Computed values

When Eu2SiO4 (orthorhombic, Pnma) is measured, the saturation moment per atom is 1.71 μB (powder, 0 K).
Q: What does r2SCAN give for monoclinic Eu2SiO4?
A: The magnetic moment is 2.00 μB/atom.

Task: estimate the r2SCAN+rVV10 result for Tl2ReCl6 [Fm-3m].
Answer: magnetic moment 0.00 μB/atom

Q: What does r2SCAN give for CoNi2 [C2/m]?
A: The magnetic moment is 1.10 μB/atom.

Q: What does r2SCAN give for Ti4Nb2Mn [C2/m]?
A: The magnetic moment is 0.00 μB/atom.

Task: estimate the r2SCAN+rVV10 result for Tl2PuTe3 [C2/m].
Answer: magnetic moment 0.00 μB/atom

Q: What does r2SCAN give for BaMn2P2 [I4/mmm]?
A: The magnetic moment is 0.00 μB/atom.

Q: What does r2SCAN give for Zr2FeNi3 [R-3m]?
A: The magnetic moment is 0.42 μB/atom.

Q: What does r2SCAN give for Li4Sc3US8 [R-3m]?
A: The magnetic moment is 0.19 μB/atom.